| Formula | Space group | Case | Method | Remark | Substitution energy [eV] |
|---|---|---|---|---|---|
| HfNi$_{4}$Al$_{3}$ | R$\bar{3}$m | Ge$_\text{Al}$ (8-fold site), 1/12 substitution | r2SCAN meta-GGA | - | 1.3 |
| phi-AgIn$_{2}$ | I4/mcm | Ir$_\text{In}$, 1/16 substitution | HSE06 hybrid DFT | - | 0.5 |
| BeCN$_{2}$ | I$\bar{4}$2d | Zn$_\text{Be}$, 1/12 substitution | HSE06 hybrid DFT | doubtful: it includes the strain energy of another functional's geometry | 1.6 |
| anti-CdI2-type Ta$_{2}$C | - | Al$_\text{Ta}$, 1/18 substitution | DFT (PBEsol) | - | 1.8 |
| LaScC | Pmmn | Y$_\text{La}$, 1/12 substitution | r²SCAN+D3(BJ)-ATM | - | -0.2 |
| Na3InP2O8 | C2/m | N substituting for O (site 3 of 3), 1 in 24 | r²SCAN+D3(BJ)-ATM | - | 5.0 |
| Ga5Al3N6P2 | Cm | Mg substituting for Al (site 3 of 3), 1 in 6 | PET-OMat-S (machine-learned potential) | - | 1.1 |
| Ca$_{4}$Ag$_{3}$Ge | R$\bar{3}$m | Si$_\text{Ge}$, 1/4 substitution | HSE06 hybrid DFT | - | 0.5 |
| L12 Pt$_{3}$Sn | Pm$\bar{3}$m | Al$_\text{Pt}$, 1/24 substitution | HSE06 hybrid DFT | - | -0.6 |
| Li$_{2}$CaHfF$_{8}$ | I$\bar{4}$ | Se$_\text{F}$ (next to 1 Hf and 1 Li), 1/32 substitution | r2SCAN meta-GGA | - | 7.1 |
| Sb$_{4}$O$_{5}$Cl$_{2}$ | P2$_{1}$/c | Br$_\text{Cl}$, 1/8 substitution | r²SCAN+rVV10 | doubtful: it includes the strain energy of another functional's geometry | 0.3 |
| B20 CoSi | P213 | Bi substituting for Co, 1 in 16 | optB86b-vdW | doubtful: it includes the strain energy of another functional's geometry | 7.9 |
| ordered Mg$_{0.5}$Hg$_{0.5}$SiAs$_{2}$ | I$\bar{4}$ | Ga$_\text{Si}$ (site 2 of 2), 1/16 substitution | PBEsol+D3(BJ) | doubtful: it includes the strain energy of another functional's geometry | 0.4 |
| tetragonal scheelite BiVO$_{4}$ | I4$_{1}$/a | Pt$_\text{V}$, 1/4 substitution | r²SCAN+rVV10 | - | 10.3 |
| Sc$_{5}$SeS$_{5}$ | P$\bar{1}$ | Al$_\text{Sc}$ (site 2 of 3), 1/15 substitution | HSE06 hybrid DFT | - | 3.4 |
| δ-Al$_{3}$Ni$_{2}$ | P$\bar{3}$m1 | Cu$_\text{Al}$ (6-fold site), 1/18 substitution | DFT (PBEsol) | doubtful | 1.5 |